Simulation summary

When C10H6Ga2F4N4 [C2/m] (+3% uniaxial strain along [001], other dimensions held) is calculated with r²SCAN+D3(BJ) (remark: doubtful), the hole effective mass (harmonic mean over directions) is 3.204 m_e.
When tetragonal Fe₅Ir [#123] is calculated with PBEsol, the net magnetization is 1.9 μB per atom.
When OI-HfO₂ (+1.5% shear strain between [001] and [010]) is calculated with PBEsol, the effective mass of electrons is 1.16 m_e.
We ran rSCAN on Rh2TiGe [Fm-3m] and found that its formation energy is -0.7 eV/atom.
We ran TM on InSeCl7 [P1] and found that its calculated min. direct gap is 3.141 eV.
When tetragonal HfCrAu₆ [#123] is calculated with r²SCAN (remark: not the ground state), the formation energy is -0.2 eV/atom.
When cubic Ni₂AgPb [#225] is calculated with PBEsol, the electronic DOS in a window of about ±0.4 eV centered on the Fermi energy is 0.641 states/eV per atom.
We ran PBEsol on tetragonal UPdAs₂ [#129] and found that its volume per atom is 18 Å³/atom.
When rhombohedral LiLaSe₂ [#166] is calculated with PBEsol, the volume per atom is 25 Å³/atom.
We ran rVV10 on monoclinic Ni₄Ag₃In₃ [#10] (remark: doubtful: it includes the strain energy of another functional's geometry) and found that its formation energy is 0.1 eV/atom.
We ran PBEsol on MgMn2B2 [I4/mmm] and found that its volume per atom is 10 Å³/atom.
When orthorhombic AlO [#44] (-2% biaxial strain in the (010) plane) is calculated with HSE06, the unit-cell parameter a is 2.894 Å, the b is 8.409 Å, the cell parameter along the c axis is 4.673 Å, the density ρ is 2.510 g cm⁻³, the mean distance to the closest neighbouring atom is 1.794 Å and the minimum first-shell distance around Al is 1.794 Å.